compound, space group, case, functional, remark, defect formation energy with EF halfway between the VBM and CBM [eV]
ordered BeGeAs0.5P1.5, "C2, No. 5", "O_{As} center, in the growth regime where the defect forms most readily", r²SCAN with HSE06 band edges, further charges may be stable, 3.81
F3Y, "P63/m, No. 176", "Mg_{Y} center, in the growth regime where the defect forms most readily", r²SCAN with HSE06 band edges, -, -0.62
stannite CdCu2GeSe4, -, "H_{i} center, in the growth regime where the defect forms most readily", r²SCAN with HSE06 band edges, -, 1.51
Mg4TeSe3, R3m, "Te on Se's site, site 3a at 0 0 0.55, in the growth that favours it most", r²SCAN+rVV10 with HSE06 band edges, -, -0.04
wurtzite MgTe, -, "F_{Te} center, in the growth regime where the defect forms most readily", r²SCAN+rVV10 with HSE06 band edges, further charges may be stable, 1.45
PS4Sb, "P-1, No. 2", "Sb_{i} center, in the growth regime where the defect forms most readily", r²SCAN+rVV10 with HSE06 band edges, further charges may be stable, 1.73
Na2AuSb, Cmcm, "Sb vacancy, in the growth that favours it most", r²SCAN+rVV10 with HSE06 band edges, -, 0.94
Ag2F2O6Se2Zr, "Cmce, No. 64", "Zr_{Ag} center, Wyckoff 8d, x = 0.22, y = 0, z = 0, at equilibrium with the competing phases the host would decompose into", r²SCAN with HSE06 band edges, further charges may be stable, 3.66
CsNaTe, "P4/nmm, No. 129", "Ba_{Cs} center, in the growth regime where the defect forms most readily", r²SCAN+rVV10 with HSE06 band edges, -, -0.22
ordered Mg0.75Zn0.25O, "P4/mmm, No. 123", "Cl_{O} center, 1d position, fractional coordinates 0.5, 0.5, 0.5, optimal growth conditions for forming this defect", r²SCAN with HSE06 band edges, -, 2.45
HfO8W2, "P213, No. 198", "F_{O} center, Wyckoff site 4a, (x, y, z) = (0.48, 0.48, 0.48), atomic chemical potentials minimizing the defect formation energy", r²SCAN with HSE06 band edges, further charges may be stable, -0.23
MgSiSr, "Pnma, No. 62", "Mg_{Sr} center, in the growth regime where the defect forms most readily", r²SCAN with HSE06 band edges, -, 0.63